Simulation summary

With r2SCAN, we obtain for the point defect Ga(C) in Si2CN4 [Aea2] (remark: this charge state isn't settled) a Ga–N nearest-neighbour bond length for charge +2 of 1.85 Å, an off-center displacement of Ga (charge state +2) of 1.85 Å, a Ga–N nearest-neighbour bond length for charge +1 of 1.77 Å and an off-center displacement of Ga (charge state +1) of 0.97 Å.